Simulation summary

DD-PBE0 on HSE06 geometries gives N on B's site in h-BN (space group P63/mmc) (at the measured lattice, charge +1, spin 1/2, about D3h symmetry) a total net spin on boron atoms of 0.09 electrons and a total net spin on nitrogen atoms of 0.91 electrons.